Calculated properties

half-Heusler YPdSb (F$\bar{4}$3m) was studied in DFT (r2SCAN), where its density equals 7.41 g/cm³, its energy above competing phases equals -141 meV/atom and its cohesive energy equals 4.83 eV/atom.
In experiments on PbTi3O7 (P21/m), the density is 5790 kg/m³ (monoclinic). Within r2SCAN+rVV10, PbTi$_3$O$_7$ (P2$_1$/m) is found to have a density of 5.80 g/cm³, an energy above competing phases of -4 meV/atom and a cohesive energy of 6.47 eV/atom.
Within r2SCAN+U, NiS$_3$O$_9$ (Cc) is found to have a density of 2.75 g/cm³ and an energy above competing phases of 43 meV/atom.
Within DFT (r2SCAN), Fe$_5$Sb$_4$ (Imm2) is found to have a density of 8.13 g/cm³, an energy above competing phases of 113 meV/atom, a cohesive energy of 3.61 eV/atom and a states at Fermi level of 0.35 per eV per atom.
Within DFT (r2SCAN), Li$_2$BaTe$_2$ (I4/mmm) is found to have a density of 4.70 g/cm³, an energy above competing phases of 39 meV/atom and a cohesive energy of 3.47 eV/atom.
Mn$_5$GeSi$_2$ (Amm2) was studied in DFT (r2SCAN), where its density equals 6.41 g/cm³, its energy above competing phases equals 9 meV/atom, its cohesive energy equals 3.98 eV/atom and its states at Fermi level equals 0.33 per eV per atom.
Li3FeIn2O6 (C2/m) was studied in r2SCAN+U, where its density equals 5.38 g/cm³ and its energy above competing phases equals 38 meV/atom.
Within r2SCAN+rVV10, Ga2SiSe (I-42d) is found to have a density of 4.47 g/cm³, an energy above competing phases of 42 meV/atom and a cohesive energy of 3.69 eV/atom.